| crystal | space group | case | functional | remark | result |
|---|---|---|---|---|---|
| amorphous In-Zn oxide (In:Zn = 1:5) | - | O atom (bonded to 3 Zn; to 4 Zn without the defect; 1.56 Å from the defect) at interstitial H (charge +1; as a hydroxyl; nearest metals Zn at 2.4 Å, Zn at 2.5 Å, Zn at 2.5 Å, Zn at 2.6 Å and In at 2.7 Å) | LAK on r2SCAN geometries | such values missed their lab check; a learned potential made the glass; the sign means little, as η is near 1 | ¹⁷O quadrupole coupling constant (C_Q) -2.93 MHz |
| (0001)-oriented wurtzite Al0.67Sc0.33N between shorted (111)-oriented platinum electrodes | - | 8 cation planes thick, ordered alloy with zigzag chains of the rarer cation, fcc Pt strained to fit the film, single domain, with 1/3 O added for each outermost cation at its top interface, at the top electrode | PBEsol with a finer k-mesh on r2SCAN+rVV10 geometries | the same calculation in r2SCAN+rVV10 missed its lab check; an interface reacted; includes any change in the interface's bonding | n-type Schottky barrier for P away from the electrode relative to P toward it 0.54 eV |
| reaction Ir(C2H4)2(acac)* → Ir(CH3C(O)CC(CH3)O)(C2H4)2* + H* on Ir(211) precovered with 6.6 CH3 per nm² | - | 1.82 nm² cell, acac: acetylacetonate | harmonic transition-state theory on RPBE//rev-vdW-DF2 | the barrier may be far too high, as the path may not begin at the reactant's lowest pose; DFT didn't follow the whole path; may be too fast, as any rise to the separated fragments isn't counted; the reactant is unbound in this method, so this means little | log10 of the forward rate coefficient in s⁻¹ at 200 °C -30.6; log10 of the forward rate coefficient in s⁻¹ at 300 °C -23.1; log10 of the forward rate coefficient in s⁻¹ at 400 °C -17.9 |
| HfZrO4 | Pc | Al on Zr's site next to interstitial H, polar orthorhombic phase, Hf and Zr in alternate (001) planes, charge -1, spin 1/2, about C1 symmetry, nucleus: Hf with 7 O at 2.05 to 2.27 Å, 3.28 Å from the atom with the most spin | HSE06 | hardly checked against measurements for such a metal; this charge is never the stable one; the isotropic part lacks core polarization | isotropic hyperfine coupling constant of ¹⁷⁷Hf -9.81 MHz; dipolar ¹⁷⁷Hf hyperfine coupling constant T (A∥ = a_iso + 2T) 3.68 MHz |
| gaseous GeCl2(OiPr) | - | name: dichloro(isopropoxo)germanium | G0W0@ωB97X-D3(BJ)//ωB97X-D3(BJ) | not checked against measurements | binding energy of occupied level 7, counted from the highest, with levels of like energy grouped 12.0 eV; binding energy of occupied level 8, counted from the highest, with levels of like energy grouped 12.2 eV; binding energy of occupied level 9, counted from the highest, with levels of like energy grouped 12.6 eV; binding energy of occupied level 10, counted from the highest, with levels of like energy grouped 12.9 eV; binding energy of occupied level 11, counted from the highest, with levels of like energy grouped 13.2 eV; binding energy of occupied level 12, counted from the highest, with levels of like energy grouped 13.3 eV |
| Li_Ta in a-TaC | - | avg. over sites | PBEsol on r2SCAN geometries | not checked against measurements; a learned potential made the glass; other atoms move most in some hops; some hops don't start from their lowest state; only 2 sites gave a value; sites were chosen for an easy hop of the host's atom | ΔE‡ for the hop into a neighboring Ta vacancy 0.14 eV; E_a(vacancy hop) − E_a(Ta self-hop), from barrier difference minus vacancy binding -1.14 eV |
| F–Si(100)(2×1) with one Si–F bond per dimer atom | - | surface Si atom (bonded to F and 2 Si, and to C of the adsorbate; 1.4 Å below the adsorbate-free surface's top heavy atom) beside reacted hexafluorobutadiene (split into C4F5 (on Si) and F (on Si)), at a coverage of 0.85/nm² | r2SCAN on r2SCAN+rVV10 geometries | other products may be lower | ground-state QTAIM charge of Si 1.46 e; Bader charge on core-ionised Si, counting the hole's positive charge 0.54 e |
| gaseous Sc(OEt)3 | - | name: triethoxoscandium | binary-encounter-Bethe (BEB) theory on Hartree-Fock orbitals with an ωB97M-V threshold | not checked against measurements | maximum total electron-impact ionization cross section 23.9 Å²; electron impact energy at maximum σ_ion 82 eV |
| surface reaction Ta(CH3)3Cl2_ad → Ta(CH2)(CH3)2Cl2_ad + H_ad on Si-terminated TaSi2(10-12) in the presence of 7.9 coadsorbed Cl per nm² | - | 1.53 nm² surface supercell | harmonic transition-state theory on optB88-vdW//rev-vdW-DF2 | the same calculation in rev-vdW-DF2 missed its lab check on clean surfaces' barriers; the surface itself rearranges; the layer rearranges into a lower form than its reference; counts from the reactant's rearranged layer; the top may be too high, as its layer is in a higher form than the reactant's; may include a further rebuilding of the surface; may be too fast, as any rise to the separated fragments isn't counted | log10 of the forward rate coefficient in s⁻¹ at 200 °C -12.0; log10 of the forward rate coefficient in s⁻¹ at 300 °C -7.9; log10 of the forward rate coefficient in s⁻¹ at 400 °C -5.0 |
| the reaction Co(tmeda)Cl2* → Co(CH3N(CH2)CH2CH2N(CH3)CH3)Cl2* + H* on Si-terminated CoSi2(111) precovered with 16.1 Si per nm² | - | 1.49 nm² cell, tmeda: tetramethylethylenediamine | r2SCAN+rVV10//rev-vdW-DF2 | the same calculation in rev-vdW-DF2 missed its lab check on clean surfaces' barriers; only an estimate, as no saddle converged; a reactant or product has no intact minimum | apparent activation energy relative to the gas-phase reactant -0.02 eV |
| the gas-phase protolysis BBr3 + PH3 → BBr2PH2 + HBr | - | - | CCSD(T)//ωB97X-D3(BJ) | - | enthalpy change from reactants to products at 298 K 45.0 kJ/mol |
| aqueous Ga-O scission with H3PO4 as the etching species (Ga(OH)F(H2O)-OGa(OH)2(H2O) cluster for Ga2O3) | - | pathway with the entering group first bound to the metal, at 1 M etchant with 3 more explicit waters | ωB97M-V/SMD//B3LYP-D4 | this method missed its lab check; the metal has fewer neighbors than in many solids, so may react far more easily than its film; the metal may hold too few waters; ωB97M-V's barriers on metals are below measured ones; forms with a further bridge, which can be much lower, were left out | in vacuo electronic energy contribution to the free energy of activation at 25 °C 79.8 kJ/mol; continuum solvation contribution to the Gibbs energy of activation at 25 °C -15.8 kJ/mol; thermal enthalpy component of the free energy barrier at 25 °C -1.4 kJ/mol; entropic component of the activation free energy (−TΔS, 25 °C) 1.7 kJ/mol |
| wurtzite AlN | P63mc | N on Al's site, charge +3, Cs symmetry, local vibrational mode: the highest of 2, mainly a stretch of N-N | r²SCAN | - | fraction of the mode's kinetic energy localized on the defect's N atom 0.66; squared amplitude of the normalized mass-weighted eigenvector on one N atom at a distance of 1.34 Å from the defect N 0.23; mode KE fraction on an N neighbour at 1.39 Å from the defect N (higher value of 2 such neighbours) 0.03; fraction of the mode's kinetic energy on an N atom 1.39 Å from the defect N (smaller fraction of 2 such atoms) 0.03; angle of the mode eigenvector to the crystallographic c axis at the defect's nitrogen atom 14 degrees |
| gas-phase protolysis Ni(EtCp)2 + HCOOH → Ni(EtCp)(HCOO) + EtCpH | - | EtCpH: 1-ethylcyclopentadiene | PBE0-D3(BJ)//ωB97X-D3(BJ) | the same calculation in ωB97M-V missed its lab check on activation energies | transition-state enthalpy relative to the separated reactants at 298 K for the triplet pathway 47.8 kJ/mol |
| niobium diboride | P6/mmm | vacancy-mediated platinum diffusion, substitutional on the Nb site, paired with V_Nb | optB86b-vdW on r2SCAN geometries | not checked against measurements; activation energies built on it missed their lab check | migration energy in the (001) plane 4.94 eV; upper bound on the migration barrier for three-dimensional diffusion 7.67 eV; E_saddle,max (solute hops) − E_min (solute–vacancy pair) 0.51 eV |
| gas-phase dissociative ionization e⁻ + Te(NH2)(NHtBu) → Te(NH2) + NHtBu⁺ (rearranged) + 2 e⁻ | - | - | PBE0-D3(BJ)//ωB97X-D3(BJ) | not checked against measurements | 0 K thermochemical threshold energy 7.02 eV |
| zinc monoxide | - | Cu_{Zn}–S_{O} pair, charge +1, spin 1, about Cs symmetry, nucleus: Zn with 3 O at 1.94 to 1.95 Å and 1 S at 2.29 Å, 3.72 Å from the atom with the most spin, mean of 2 alike | HSE06 | the isotropic part lacks core polarization | smallest-magnitude principal value of the ⁶⁷Zn hyperfine tensor -2.26 MHz; intermediate-magnitude principal value of the ⁶⁷Zn hyperfine tensor -3.31 MHz; zinc-67 hyperfine interaction along the principal axis of strongest coupling -4.36 MHz |
| aqueous cleavage of the Si-Si bond of Si(OH)F-Si on an edge of a ten-atom cage cut from silicon and capped with H, as on a (100) face (a cluster model of silicon) by acid hydrolysis with H3O⁺ | - | 3 extra explicit H2O, [etchant] = 1 M, associative pathway | PBE0-D3(BJ)/SMD//B3LYP-D4 | this method missed its lab check; probably too high, as the hydronium must stay beside the bond | product-complex free energy at 25 °C, referenced to the free reactants -33.5 kJ/mol |
| reactant complex (RC) for the ligand-exchange reaction InCl3 + Ga(CH3)3 → In(CH3)Cl2 + Ga(CH3)2Cl in the gas phase | - | spin-zero state | r2SCAN-D4//ωB97X-D3(BJ) | not checked against measurements | H − H(separated reactants) at 298 K -47.6 kJ/mol |
| intergranular diffusion of Mn along the Σ5 (001) twist grain boundary of fcc Cu | - | - | RPBE | the same calculation in r2SCAN missed its lab check; may depend on the cell's width | segregation energy relative to the most stable site in bulk Cu (negative = favourable) -0.15 eV |
| wurtzite CdS (P63mc) with Al on 6.25% of the Cd sites (1.2×10²¹ cm⁻³) | - | periodic array of neutral dopants, at the undoped r2SCAN+rVV10 lattice, no spin-orbit coupling | TASK on r2SCAN geometries | the same calculation in HSE06 missed its lab check | shift of the absorption onset to higher energy on filling the rigid bands of the undoped host with as many electrons 1.312 eV; m*_e,opt of the undoped host in the RBA at matched carrier density 0.530 m_e; unscreened plasma energy of the undoped host in the rigid-band approximation at the same electron concentration 1.80 eV |
| Al2O3 film on the Si(001) substrate | - | Al atom (bonded to 3 O at 1.73 to 1.88 Å and 1 Al at 2.81 Å; 1.5 Å from the defect's centre; 3.4 Å into the amorphous Al2O3 from the interface) at an O vacancy (charge 0; 4.3 Å into the amorphous Al2O3 from the interface) in a stack | HSE06 ΔSCF | atoms' shifts narrowly missed their lab check; one small model of the interface; the frozen core made Al's shifts 12% off in test molecules | XPS binding-energy shift of Al 2p from the same atom's defect-free value -0.67 eV |
| amorphous indium gallium zinc oxide with an atomic ratio of In:Ga:Zn = 4:1:1 | - | In atom (bonded to 6 O at 2.06 to 2.36 Å), sample 6, generated by quenching, no defect introduced | LAK on r2SCAN geometries | such values missed their lab check, which had only other elements; a learned potential made the glass | ¹¹⁵In NQCC (C_Q) 93 MHz |
| non-crystalline Ga2O3 | - | O atom (bonded to 3 Ga; 2.96 Å from the defect) at interstitial H (charge -1; as H on metal; nearest metals Ga at 1.5 Å, Ga at 2.5 Å, Ga at 2.8 Å, Ga at 3.2 Å and Ga at 3.4 Å) | r²SCAN | such values missed their lab check; a learned potential made the glass; usually not the lowest form at this charge | ¹⁷O quadrupole coupling constant (C_Q) 6.40 MHz; η_Q 0.30 |